According to PBEsol, RbAu$_{2}$AsS$_{4}$ [I222] has a transverse acoustic velocity v$_{T}$ in polycrystalline form of 1.064 km/s and a Debye temperature from elastic wave velocities of 119.7 K.
At the PET-OMat-S (machine-learned potential) level, Cs$_{2}$PtIClBr$_{2}$ [Pm] shows a transverse acoustic velocity v$_{T}$ in polycrystalline form of 1.048 km/s and a Debye temperature from elastic wave velocities of 97.22 K.
According to EAM (force field), FePd$_{4}$CoPt$_{3}$ [Cm] has a transverse acoustic velocity v$_{T}$ in polycrystalline form of 2.138 km/s and a Debye temperature from elastic wave velocities of 297.9 K.
At the r2SCAN level, ordered Hf$_{0.5}$Ti$_{0.5}$TaSi [Pmc2$_{1}$] shows a transverse acoustic velocity v$_{T}$ in polycrystalline form of 3.484 km/s and a Debye temperature from elastic wave velocities of 451.3 K.
According to r2SCAN, Ta$_{2}$RuCoNi$_{4}$ [Cmmm] has a transverse acoustic velocity v$_{T}$ in polycrystalline form of 3.131 km/s and a Debye temperature from elastic wave velocities of 449.6 K.
According to MACE-MPA-0 (machine-learned potential), Ta$_{2}$NbW$_{2}$Mo [I4mm] has a transverse acoustic velocity v$_{T}$ in polycrystalline form of 2.410 km/s and a Debye temperature from elastic wave velocities of 314.0 K.
According to r2SCAN, ScMo$_{2}$Al$_{2}$In$_{2}$ [Imm2] has a transverse acoustic velocity v$_{T}$ in polycrystalline form of 3.282 km/s and a Debye temperature from elastic wave velocities of 412.7 K.
At the MACE-MPA-0 (machine-learned potential) level, MgNi$_{6}$As$_{2}$P$_{2}$ [Amm2] shows a transverse acoustic velocity v$_{T}$ in polycrystalline form of 2.434 km/s and a Debye temperature from elastic wave velocities of 350.0 K.
According to PET-OMAD-S (machine-learned potential), Lu$_{3}$Te$_{2}$SeH$_{3}$ [R32] has a transverse acoustic velocity v$_{T}$ in polycrystalline form of 2.068 km/s and a Debye temperature from elastic wave velocities of 266.3 K.
According to EAM (force field), Zr$_{3}$Ti$_{2}$Al$_{3}$ [C2] has a transverse acoustic velocity v$_{T}$ in polycrystalline form of 1.867 km/s and a Debye temperature from elastic wave velocities of 232.3 K.
According to PET-MAD-S 1.6 (machine-learned potential), Cs6Sn2BiSb5 [P1] has a transverse acoustic velocity v$_{T}$ in polycrystalline form of 1.393 km/s and a Debye temperature from elastic wave velocities of 129.0 K.
According to PBEsol, Ba$_{4}$Sr$_{8}$Mg$_{3}$In [I4mm] has a transverse acoustic velocity v$_{T}$ in polycrystalline form of 1.662 km/s and a Debye temperature from elastic wave velocities of 154.1 K.
At the PBEsol level, ordered Mg$_{0.5}$Zn$_{0.5}$Se [Pna2$_{1}$] shows a transverse acoustic velocity v$_{T}$ in polycrystalline form of 2.142 km/s and a Debye temperature from elastic wave velocities of 247.5 K.
According to r2SCAN, ordered Ba$_{0.25}$Sr$_{0.5}$Ca$_{0.25}$S [Cmmm] has a transverse acoustic velocity v$_{T}$ in polycrystalline form of 3.041 km/s and a Debye temperature from elastic wave velocities of 331.3 K.
At the PBEsol level, Li$_{4}$CuNCl$_{2}$ [Immm] shows a transverse acoustic velocity v$_{T}$ in polycrystalline form of 3.095 km/s and a Debye temperature from elastic wave velocities of 412.6 K.
At the MACE-MPA-0 (machine-learned potential) level, MoPdRh$_{7}$ [Imm2] shows a transverse acoustic velocity v$_{T}$ in polycrystalline form of 3.275 km/s and a Debye temperature from elastic wave velocities of 445.9 K.
According to SevenNet-0 (machine-learned potential), ordered Ta$_{0.5}$Nb$_{0.5}$WRu$_{2}$Co$_{4}$ [I4mm] has a transverse acoustic velocity v$_{T}$ in polycrystalline form of 2.228 km/s and a Debye temperature from elastic wave velocities of 319.5 K.
At the SevenNet-l3i5+D3(BJ) (machine-learned potential) level, ordered Sc$_{2}$Te$_{2.5}$Se$_{0.5}$ [C2] shows a transverse acoustic velocity v$_{T}$ in polycrystalline form of 1.844 km/s and a Debye temperature from elastic wave velocities of 202.8 K.
According to MACE-MPA-0 (machine-learned potential), VFe$_{2}$PdPt$_{5}$ [Fmm2] has a transverse acoustic velocity v$_{T}$ in polycrystalline form of 2.372 km/s and a Debye temperature from elastic wave velocities of 324.2 K.
According to HSE06, VZnCd2Ga3 [C2/m] has a transverse acoustic velocity v$_{T}$ in polycrystalline form of 2.540 km/s and a Debye temperature from elastic wave velocities of 321.9 K.
At the r2SCAN level, BeHgS$_{2}$ [Pmn2$_{1}$] shows a transverse acoustic velocity v$_{T}$ in polycrystalline form of 2.349 km/s and a Debye temperature from elastic wave velocities of 290.9 K.
According to PBEsol, CoPt$_{5}$ [P4/mmm] has a transverse acoustic velocity v$_{T}$ in polycrystalline form of 2.078 km/s and a Debye temperature from elastic wave velocities of 286.5 K.
At the PET-OMat-S (machine-learned potential) level, Ce$_{4}$Pd$_{8}$CuPtGa$_{6}$ [I$\bar{4}$2m] shows a transverse acoustic velocity v$_{T}$ in polycrystalline form of 1.448 km/s and a Debye temperature from elastic wave velocities of 182.9 K.
According to MACE-MPA-0 (machine-learned potential), Sc$_{5}$SiSe$_{2}$S$_{3}$ [C2/m] has a transverse acoustic velocity v$_{T}$ in polycrystalline form of 3.642 km/s and a Debye temperature from elastic wave velocities of 436.4 K.